Simulation summary

bare (100) face of TiN, reaction Ru(EtCp)2 → C14H17Ru* + H* (by C-H scission, on the surface's metal atoms; Ru(EtCp)2 = bis(ethylcyclopentadienyl)ruthenium) at a full inhibitor layer of aniline (bound by aniline → C6H6N* + ½ H2; 4.5 per nm²), 1.78 nm² cell by r2SCAN+rVV10 (remark: not checked against measurements; from a constrained structure, not a true saddle) -> transition-state energy (relative to the separated reactants) 2.44 eV, activation barrier (from the adsorbed state) 3.03 eV, shift of the transition-state energy by the inhibitor (inhibited less uninhibited surface, each at its best site) 2.11 eV
NH2/NH-terminated amorphous Si3N4 (4.3 NH2/nm², 4.3 NH/nm²), reaction [C2H3O2]* + HfCp2Me2 → Me* + [C2H3O2]Hf(C5H5)2Me (HfCp2Me2 = bis(cyclopentadienyl)dimethylhafnium) at a full inhibitor layer of acetic acid (bound by AcOH + NH2* → C2H3O2* + NH3; 4.3 per nm²), less one molecule per cell,, 1.16 nm² cell by rev-vdW-DF2//r2SCAN+rVV10 (remark: not checked against measurements; its edge-sharing tetrahedra may be unusually reactive; one patch of a glass that a learned potential made; the slab has a lower form) -> transition-state energy (relative to the separated reactants) 1.26 eV, activation barrier (from the adsorbed state) 2.06 eV, reaction energy (from the separated reactants to the adsorbed products) -1.49 eV, reaction energy (from the separated reactants to the separated products) -0.86 eV
methylated amorphous SiO2 with 2.8 Si-CH3/nm² and 1.4 OH/nm² (model of SiOCH), reaction [C5H15N2Si]* + Ru(tmm)(CO)3 → [C5H15N2Si]Ru(tmm)(CO)2* + CO (Ru(tmm)(CO)3 = tricarbonyl(trimethylenemethane)ruthenium) at a full inhibitor layer of tris(dimethylamino)(methyl)silane (bound by SiMe(NMe2)3 + H* → SiC5H15N2* + C2H7N; 0.7 per nm²), 1.45 nm² cell by optB88-vdW//r2SCAN+rVV10 (remark: not checked against measurements; an unconfirmed saddle; one patch of a glass that a learned potential made; the slab may have a lower form) -> transition-state energy (relative to the separated reactants) 1.24 eV, activation barrier (from the adsorbed state) 2.02 eV
clean Cu(111), reaction HfCp(NMe2)3 → C11H22HfN3* + H* (by C-H scission; HfCp(NMe2)3 = (cyclopentadienyl)tris(dimethylamido)hafnium) at a full inhibitor layer of benzotriazole (bound by benzotriazole → C6H4N3* + ½ H2; 4.7 per nm²), less one molecule per cell,, 1.48 nm² cell by r2SCAN+rVV10 (remark: not checked against measurements; the inhibitors move aside, over an unknown barrier) -> transition-state energy (relative to the separated reactants) 1.47 eV, activation barrier (from the adsorbed state) 2.30 eV, shift of the transition-state energy by the inhibitor (inhibited less uninhibited surface, each at its best site) 2.11 eV